Computed values

Compound; Space group; measured; Functional; Result
Fe6 Gd1 O34 P8 Rb7; P-1, no. 2; -; r2SCAN+U; "principal component of the electric field gradient at the gadolinium site -6.36 ×10²¹ V/m²; EFG asymmetry (Gd) 0.98; Gd NQCC (absolute value) 195 MHz; highest Gd NQR frequency 112 MHz"
C14H13Cl2NO4; P-1; -; r2SCAN + spin-orbit coupling; "valence-band spin-splitting energy 0.00 meV; spin-splitting parameter α of the valence band 0.00 eV Å; spin splitting ΔCB 0.00 meV; linear spin-splitting coefficient of the conduction band 0.00 eV Å"
AuGe3Te4; Amm2; -; r2SCAN+rVV10; "optical absorption per unit volume of a small spherical particle in water between 400 and 700 nm 7.7 μm²/μm³; optical absorption per unit volume of a small spherical particle in water between 700 and 1350 nm 2.3 μm²/μm³"
LiNbO3; Amm2; LiNbO3 (ilmenite, R3c): density = 4.628 g/cm³ (single crystal); r2SCAN; "energy above the convex hull 81 meV atom⁻¹; cohesive energy per atom 6.02 eV per atom; calculated density 4.10 g/cm³"
B4 Lu1 O12 Sc3; P-1, no. 2; -; r2SCAN; "energy above the convex hull 6 meV atom⁻¹; cohesive energy per atom 7.05 eV per atom; calculated density 4.38 g/cm³"
Ba6 Ni1 Pt2; C2/m, no. 12; -; r2SCAN+rVV10; "ε1 at 633 nm -1.3; Im(ε) at 633 nm 8.3"
NaTl-type LiIn; -; -; r2SCAN; "L* 82; CIE a* 0.00; colour coordinate b* -5; chroma (C*ab) 5"
Ag1 Al3 Ge4 La2; P-4m2, no. 115; -; r2SCAN; "L* 82; CIE a* 1; colour coordinate b* -1; chroma (C*ab) 1"